DFT results

r²SCAN gives 4H-SZn (initially P63mc, polymorph 2) an E − E(P63mc, form 1) of 0.85 meV atom⁻¹.